## tetragonal CuGeTi (P4/nmm, no. 129), fixed ZrCuGe cell
r²SCAN+SOC results
electronic density of states near the Fermi level (within about 0.2 eV): 0.565 states/eV per atom

## hexagonal ordered Sn0.5Ge0.5 (P6_3mc, no. 186), uniaxial strain ∥ [0001]: +1%
SCAN results
electronic density of states near the Fermi level (within about 0.2 eV): 0.030 states/eV per atom
total energy per atom referenced to zero strain: 0.988 meV per atom
uniaxial stress (tension positive): 1.133 GPa

## trigonal HfN3Y2 (P-3m1, no. 164)
WC results
electronic density of states near the Fermi level (within about 0.2 eV): 0.183 states/eV per atom

## monoclinic HgPSb (Cm, no. 8), uniaxial strain ∥ [010]: -1.6%
r²SCAN-L results
electronic density of states near the Fermi level (within about 0.2 eV): 0.046 states/eV per atom

## trigonal CGe4Pb (P3m1, no. 156)
GAM results
electronic density of states near the Fermi level (within about 0.2 eV): 0.280 states/eV per atom

## Ba3MgO (Pm-3m)
r2SCAN results
electronic density of states near the Fermi level (within about 0.2 eV): 0.899 states/eV per atom

## trigonal Ca2S3Y (P-3m1, no. 164)
HSE06 results
electronic density of states near the Fermi level (within about 0.2 eV): 0.202 states/eV per atom

## YTi2Fe3 (P4/mmm)
PBEsol+SOC results
electronic density of states near the Fermi level (within about 0.2 eV): 0.834 states/eV per atom

## tetragonal Pt3Ru (P4/mmm, no. 123)
LDA results
electronic density of states near the Fermi level (within about 0.2 eV): 1.259 states/eV per atom
Fermi velocity averaged over the Fermi surface: 3.759 10⁵ m/s

## purple plague (AuAl2) (Fm-3m), +1.2% biaxial strain in the (001) plane
r²SCAN+SOC results
electronic density of states near the Fermi level (within about 0.2 eV): 0.287 states/eV per atom
Fermi velocity averaged over the Fermi surface: 10.62 10⁵ m/s

## trigonal S4Se2SnW2 (P3m1, no. 156)
r2SCAN results
electronic density of states near the Fermi level (within about 0.2 eV): 0.171 states/eV per atom

## tetragonal Co3RhZn4 (P4/mmm, no. 123), fixed RhPt3Zn4 cell
PBEsol results
electronic density of states near the Fermi level (within about 0.2 eV): 1.489 states/eV per atom
spin polarization P close to the Fermi level: -81.12 %
largest atomic spin magnetic moment: 1.208 μB